Simulation summary

r2SCAN+rVV10 gives C4H10DyN3O12 (space group P-1) an elastic stiffness C24 of -0.2 GPa, an elastic stiffness C25 of -6.3 GPa, an elastic stiffness C26 of 0.8 GPa, an elastic stiffness C34 of -6.4 GPa, an elastic stiffness C35 of -4.8 GPa and an elastic stiffness C36 of 3.0 GPa.
r2SCAN meta-GGA predicts that La₃NiSiS₇ (space group P1, no. 1) has a ΔE to next VB (same spin) of 0.01 eV.
r2SCAN meta-GGA predicts that MgUB2O7 (space group Pbcm) has an occupation n_2p per O atom of 4.8 and a VBM-referenced center of mass of the occupied O 2p partial DOS of -2.47 eV.
r2SCAN+U predicts that indium manganite (space group P1̄, no. 2) has a minimum manganese–oxygen bond distance d_min of 1.90 angstrom and a minimum indium–oxygen bond distance d_min of 2.08 angstrom.
r2SCAN+rVV10 predicts that MeCN (space group P2₁/c, no. 14) has an n-type DOS effective mass of 2.4 m₀, a conduction-band effective DOS at 300 K of 9.5e+19 cm^-3, an energy difference between the first and second conduction bands of 0.13 eV, a hole effective mass mp* of 6.6 m₀, a hole density-of-states effective mass of 17 m₀ and an effective valence band density of states (300 K) of 1.7e+21 cm^-3.
r2SCAN meta-GGA gives CrMnCuAu (space group I4̄m2, no. 119) a chromium site moment of -3.53 μB and a manganese site moment of 3.94 μB.
r2SCAN meta-GGA predicts that Y2CoSe (space group Cmcm) has a Drude plasma frequency of 2.12 eV, a root-mean-square Fermi velocity of 3.17 ×10⁵ m/s, a bulk resistivity × electron mean free path of 39.0 ×10⁻¹⁶ Ω m², a minimum plasma energy ħω_p of 1.02 eV, a ħω_p (max) of 2.87 eV and a ρ0λ along the best axis of 23.2 ×10⁻¹⁶ Ω m².
r2SCAN meta-GGA gives Pd₂Ag₂Zn (space group I4/mmm, no. 139) an electronic density of states at the Fermi level N(EF) of 0.24 per eV per atom.
r2SCAN+rVV10 predicts that CsPd₂Cl₅ (space group Pnma, no. 62) has a splitting of the top two valence bands of 0.00 eV.
r2SCAN meta-GGA gives BaEuSi (space group Pnma, no. 62) a calculated energy band gap of 0.0 eV.
r2SCAN meta-GGA gives Y₃Pd₅ (space group P6̄2m, no. 189) a 450 nm reflectance of 49 %, a 550 nm reflectance of 49 %, a 633 nm reflectance of 50 % and a 650 nm reflectance of 50 %.
r2SCAN+U shifted to the HSE06 gap predicts that Ni₃Mn₂Nb(PO₄)₆ (space group P1, no. 1) has a refractive index at 589 nm in a direction 40° from the a axis of 1.05, a refractive index at 589 nm at 48° to the c axis of 1.21 and an index of refraction at 54° to the b-axis for a wavelength of 589 nm of 1.67.
r2SCAN meta-GGA gives Ba2Ca (space group R-3m) a bulk modulus K of 10 GPa.
r2SCAN meta-GGA predicts that Y₃Ru₄Ga₄ (space group I4̄3m, no. 217) has a minimum ruthenium–gallium bond distance d_min of 2.37 angstrom and a minimum yttrium–gallium bond distance d_min of 3.10 angstrom.
r2SCAN+rVV10 gives 121Sb Mössbauer spectroscopy of Ba₂CdSbP (space group P2₁/m, no. 11) a Sb isomer shift relative to InSb of 0.78 mm/s, a Sb quadrupole interaction eQV_zz of 4.94 mm/s, a main component Vzz of the EFG tensor at Sb of -11.3 ×10²¹ V/m² and a η of the EFG at Sb of 0.63.
r2SCAN shifted to the HSE06 gap predicts that Np(BH₄)₃ (space group Fm3̄c, no. 226) has a static refractive index n(0) of 1.64, an electronic dielectric constant of 2.69, a 589 nm refractive index of 1.68, an Abbe value of 21, a direct absorption edge (α = 1 μm⁻¹) of 3.55 eV and a calculated offset of the absorption onset above the band gap of 0.07 eV.